## Rh7Co (space group I4/mmm)
LDA results
formation enthalpy: 0.0 eV atom⁻¹

## Cs2KVCl6 (space group Fm-3m)
r2SCAN results
formation enthalpy: -2.0 eV atom⁻¹

## Os2Fe4GaSn (space group Amm2), +2.4% (010) biaxial strain
PBEsol results
lattice parameter a: 4.379 angstrom
b lattice parameter: 5.252 angstrom
unit cell dimension c: 9.556 angstrom
density: 11.97 g/cm^3
nearest-neighbor distance averaged over all atoms: 2.525 angstrom
distance from osmium to the closest atom in its first coordination shell: 2.591 angstrom

## B2Al3AsSb4 (space group Cm)
TASK results
calculated lowest direct band-gap energy E_dir: 0.263 eV

## AgAl2S3I (space group Cm)
mBJ results
calculated bandgap: 3.0 eV

## SnSi5 (space group P2/c)
r2SCAN results
formation enthalpy: 0.1 eV atom⁻¹

## Mg2SeS (space group P-4m2), -1% uniaxial strain along [100]
DD-r2SCANH results
calculated lowest direct band-gap energy E_dir: 4.694 eV

## Hf2Nb2WC5 (space group R3m)
PBEsol results
remark: without LO-TO splitting
highest Γ-point phonon frequency: 682 cm⁻¹

## ordered Al0.125Sc0.875N (space group R-3m)
SevenNet-0 (machine-learned potential) results
compression modulus: 193 GPa

## ordered In0.25Ga0.75N (space group R3m)
PBEsol results
C33: 358.8 GPa
C44: 70.76 GPa
Hill-averaged Poisson ratio: 0.284
empirically predicted hardness H_V: 12.85 GPa
polycrystalline P-wave velocity: 6.651 km s⁻¹
transverse elastic wave velocity in the polycrystal: 3.651 km s⁻¹

## Mo2Ru3IrCo2 (space group Pmm2)
SevenNet-0 (machine-learned potential) results
remark: without LO-TO splitting
highest Γ-point phonon frequency: 199 cm⁻¹

## Ba2ZnBi2 (space group Ibam), uniaxially strained by +2.4% along [010]
r2SCAN results
total energy per atom referenced to zero strain: 3.562 meV/atom
uniaxial stress (tension positive): 1.287 GPa

## orthorhombic Bi2Se3 (space group Pnma), +1.5% biaxial strain in the (001) plane
r2SCAN results
CBM effective mass: 0.31 m_e
experiment: unstrained Bi2Se3 (trigonal, R-3m): electron mass = 0.15 m_e (density-of-states)

## In2Si (space group Fm-3m)
PET-OMat-S (machine-learned potential) results
mean atomic volume: 26 Å³/atom

## Ti10PdPt (space group C2/m)
EAM (force field) results
G_VRH: 30.92 GPa
E_Hill: 85.91 GPa
Hill-averaged Poisson ratio: 0.389
polycrystalline P-wave velocity: 5.248 km s⁻¹
transverse elastic wave velocity in the polycrystal: 2.234 km s⁻¹
Debye temperature from elastic constants: 290.0 K

## ZrNi2Sb (space group P63/mmc)
r2SCAN results
electronic DOS in a window of about ±0.2 eV centered on the Fermi energy: 0.713 states/eV per atom
G_VRH: 68.73 GPa
E_Hill: 180.2 GPa
C11: 266.1 GPa
C12: 142.8 GPa
C13: 104.6 GPa